First-principles data

compound	symmetry	method	calculated bandgap energy [eV]
BiF₃N₂	P2₁/m	hybrid DFT (HSE06)	6.3